Calculated properties

We ran PBEsol on rescaled r2SCAN geometries on a freestanding 1.67 nm (100) film of cubic platinum dialuminide (PtAl2) (space group Fm-3m) (11 atomic layers, both faces Al-terminated, 300 K, current along [001]) (remark: not checked against measurements) and found that its ballistic conductance per width is 17.0 G₀/nm, its ballistic conductance per cross-sectional area is 0.790 ×10¹⁵ S/m², its ratio to the bulk's ballistic conductance per area is 0.857 and its ratio to the bulk's conductivity (at the same constant relaxation time) is 0.780. When Na on Al's site in Ni2Al3 (space group P-3m1) (the lowest of the inequivalent sites) is calculated with RPBE on r2SCAN geometries (remark: not checked against measurements), the solution energy (against bulk Na and bulk Al) is 2.92 eV. We ran r2SCAN+rVV10 on EtOH adsorbed on β-Si3N4(0001) with 6.0 Si-H and 6.0 NH per nm² (coverage 0.67 per nm², intact) (remark: not checked against measurements) and found that its adsorption energy (negative if bound) is -0.54 eV. When a near-interface V_Ga for SiO2 on polar-face Al0.25Ga0.75N (5.8 Å into the Al0.25Ga0.75N from interface 1, the metal face, (0001), of Al0.25Ga0.75N against SiO2, at a site bonded to 4 N) is calculated with HISS (remark: one site in one model; not converged with the cell's size; an unsure charge correction; the same calculation in HSE06 missed its lab check), the transition level above valence band of Al0.25Ga0.75N (-1/-2) is 2.17 eV and the transition level above valence band of Al0.25Ga0.75N (-2/-3) is 2.63 eV. When Os_Ti in antiferrodistortive strontium titanate (charge 0, spin 1, about C1 symmetry, nucleus: O with 1 Ti at 1.93 Å, 1 Os at 2.00 Å and 4 Sr at 2.72 to 2.81 Å, 2.0 Å from the atom with the most spin) is calculated with HSE06 hybrid DFT (remark: some of the distortion may be the host's own), the principal ¹⁷O hyperfine value (smallest in size) is 2.24 MHz, the principal ¹⁷O hyperfine value (middle in size) is 4.07 MHz, the principal ¹⁷O hyperfine value (largest in size) is -6.84 MHz and the core-polarization part of the isotropic ¹⁷O hyperfine coupling is 2.38 MHz. We ran DD-r2SCAN on the C_O-F_O complex in α-quartz silica (net spin 1 μB at charge +2 and 0 μB at charge +1, in a metastable form at charge +1) (remark: one charge is never the lowest (negative U); a lower electronic state was found; the pair isn't bound at some charges; one vibration describes it poorly; other motions may carry the capture; such barriers missed their lab check, and real ones can be far lower) and found that its Marcus capture barrier (hole capture at charge +1) is 0.37 eV. We ran PBE0-D3(BJ)/SMD//B3LYP-D4 on the aqueous cleavage of the Si-O bond of Si(CH3)2-O in the ring Si(CH3)2O(SiH2O)3 (a cluster model of a low-k organosilicate) by HF (3 further explicit waters, etchant at 1 mol/L, associative path) (remark: this method missed its lab check; in ωB97M-V/SMD it lies below a neighboring minimum, so is no barrier from that side) and found that its Gibbs energy of the first transition state relative to the separated reactants (Si-F forms and 2 H transfers, 25 °C) is 96.2 kJ/mol and its Gibbs energy of the second transition state relative to the separated reactants (Si-O breaks and 2 H transfers, 25 °C) is 90.0 kJ/mol. We ran PBEsol on HSE06 geometries on Pt on Si's site in zinc-blende SiGe (space group F-43m) (an ordered alloy, charge +1, spin 1/2, about C3v symmetry, nucleus: Si with 4 Ge at 2.39 to 2.41 Å, 4.02 Å from the atom with the most spin, mean of 3 alike) (remark: sensitive to the k-mesh; the isotropic part lacks core polarization) and found that its isotropic ²⁹Si hyperfine coupling a is -24.0 MHz and its axial ²⁹Si hyperfine coupling b (A∥ = a + 2b) is -4.47 MHz. When tetragonal (P42/nmc) Hf0.5Zr0.5O2 co-doped with 6.25 at.% Mg and 6.25 at.% W (cation basis) (stress-free, one quasi-random Hf14Zr14Mg2W2O64 cell) is calculated with r2SCAN+rVV10 (remark: the tetragonal cell is distorted, and is tetragonal only on average), the mean Born effective charge of Mg is 2.31 e, the mean Born effective charge of Hf is 5.28 e, the mean Born effective charge of Zr is 5.38 e, the mean Born effective charge of W is 6.73 e and the mean Born effective charge of O is -2.61 e. We ran ωB97X-D3(BJ) on the gas-phase protolysis Ti(CH3)Cl3 + (CH3)3CNH2 → Ti((CH3)3CNH)(CH3)Cl2 + HCl and found that its reaction entropy at 298 K and 1 bar is -18.9 J/(mol K) and its zero-point contribution to the reaction enthalpy is -13.5 kJ/mol. We ran r2SCAN meta-GGA on Ge_Nb in tetragonal niobium trialuminide (NbAl3) (space group I4/mmm) and found that its Bader charge of Ge is -1.48 e, its magnetic moment of Ge is 0 μB, its relaxation volume is 6.9 Å³ and its shortest Ge-Al distance is 2.69 Å. When the bimolecular gas-phase exchange WF6 + GeH4 → WHF5 + GeH3F is calculated with r2SCAN-D4//ωB97X-D3(BJ) (remark: not checked against measurements), the activation enthalpy at 298 K (from separated reactants, singlet path) is 136.0 kJ/mol. We ran r2SCAN-D4//ωB97X-D3(BJ) on gaseous MgCp(OSiMe3) (name: (cyclopentadienyl)(trimethylsiloxo)magnesium) (remark: not checked against measurements; this method's vertical and adiabatic electronic energies are in an impossible order, so at least one is poor) and found that its vertical ionization energy is 8.22 eV and its adiabatic ionization energy (the cation is rearranged) is 8.39 eV. We ran PBE0-D3(BJ)/SMD//B3LYP-D4 on the aqueous cleavage of the In-O bond of In(OH)2(H2O)-OIn(OH)2(H2O) (a cluster model of In2O3) by HF with H3O⁺ (3 further explicit waters, etchant at 1 mol/L, its parts already together, a path on which the metal first binds the new group) (remark: this method missed its lab check; a structure keeps a stray imaginary mode; includes the metal's uptake of water; the metal may hold too few waters; forms with a further bridge, which can be much lower, were left out) and found that its Gibbs energy of the first intermediate relative to the separated reactants (with the bond whole and a new group other than water on the metal, 25 °C) is -123.5 kJ/mol. When solid Al3Dy(Me)12 (molecular crystal, space group P21/c, 8 formula units per primitive cell) is calculated with r2SCAN-D4//rev-vdW-DF2 (remark: the same calculation in rev-vdW-DF2 missed its lab check on differences between like compounds), the static sublimation energy (no vibrations) is 108.3 kJ/mol, the sublimation enthalpy at 298 K (estimated as the static energy minus 2RT) is 103.3 kJ/mol and the D4 dispersion part of the static sublimation energy is 70.6 kJ/mol. When antipolar Pbca-ZrO2 with 6.25% of the host cations replaced by magnesium and 3.12% of the oxygen sites left vacant to compensate (clamped to the polar phase's (111) plane at +2% biaxial strain, in its own lowest orientation, one quasi-random Zr30Mg2O62 cell) is calculated with HSE06 on r2SCAN+rVV10 geometries (remark: not checked against measurements), the energy relative to the monoclinic film is 19.7 meV per formula unit. When Ti(C6H6)2 adsorbed on Si-terminated C54-TiSi2(111) precovered with 8.8 Si per nm² (1.82 nm² cell) is calculated with rev-vdW-DF2 (remark: the search may have missed a lower arrangement of the layer), the shortest bond from adsorbate Ti to surface Si is 2.74 Å, the longest Ti-C bond length within the adsorbate is 2.41 Å and the longest C-C bond length within the adsorbate is 1.43 Å. We ran optB88-vdW on rev-vdW-DF2 geometries on an ordered monolayer of the phosphonic acid C8H19O3P (R-PO(OH)2 → RPO3H* + ½ H2, R = octyl) on bare CoSi2(111), ending in a Si-Co-Si trilayer (remark: this kind of calculation missed its lab check; at one density or more, a packing that reacted further is lower, so the layer may not last; at one density or more, a proton has passed between the heads, so the equation gives their average form; at one density or more, includes a rearrangement of the surface) and found that its packing density with the lowest energy per molecule (out of 3.28 and 4.1) is 4.10 molecules/nm². We ran rev-vdW-DF2 on the surface step Ir(CH2CCH2)* → Ir* + CH2CCH2* on the Si-terminated (011) facet of IrSi (axis convention b < a < c) at 16.5 Si/nm² precoverage (1.57 nm² cell) (remark: this method puts whole depositions too far uphill; the surface itself rearranges) and found that its reaction energy (each species adsorbed separately) is -1.40 eV. We ran HSE06 on r2SCAN geometries on an O atom (bonded to 2 Ga and 1 Zn; 3.42 Å from the defect) at an O vacancy (charge 0; the missing O was bonded to 2 Ga and 1 Zn; nearest metals Ga at 1.5 Å, Ga at 1.7 Å, Zn at 2.5 Å, Ga at 3.5 Å and Ga at 3.8 Å) in amorphous gallium zinc oxide with an atomic Ga:Zn ratio of 1:1 (remark: such values missed their lab check; a learned potential made the glass) and found that its quadrupole coupling C_Q of ¹⁷O is 4.84 MHz. We ran r2SCAN+rVV10 on a C atom (in C6H18N3Sn; bonded to 3 H and N; C-N 1.47 Å; one of 5 alike) of the adsorbed product of the step Sn(NMe2)4 → Sn(NMe2)3* + NMe2* on clean m-HfO2(-111) (coverage 0.76 per nm²) (remark: the product may have lower forms) and found that its bond length C-H is 1.09 Å and its height above the adsorbate-free surface's top heavy atom is 2.0 Å. When MoOClI3 + HI → MoOI4 + HCl (gas-phase protonolysis) is calculated with PBE0-D3(BJ)//ωB97X-D3(BJ) (remark: the same calculation in ωB97M-V missed its lab check on transition metals' reaction enthalpies), the reaction enthalpy at 298 K is 0.3 kJ/mol. When SiF4 + HBr → SiBrF3 + HF (gas-phase protonolysis) is calculated with ωB97X-D3(BJ), the Si-F distance (reacting bond in the first reactant) is 1.57 Å, the Si-F Mayer bond order (reacting bond in the first reactant) is 1.20, the Hirshfeld charge on the Si in the first reactant is 0.69 e, the H-Br distance (reacting bond in the second reactant) is 1.42 Å and the H-Br Mayer bond order (reacting bond in the second reactant) is 0.99. We ran r2SCAN meta-GGA on Zr interstitial at the 30° Shockley partial dislocation in cubic silicon (Si) (space group Fd-3m) (Burgers vector 1/6⟨112⟩, line along ⟨110⟩, glide plane (111), core structure: glide set, with its core atoms paired along the line, one defect per 15.4 Å of line) (remark: this method missed its lab check) and found that its binding energy to the dislocation (positive if they attract, charge +1) is 0.79 eV and its binding energy to the dislocation (positive if they attract, charge 0) is 0.99 eV.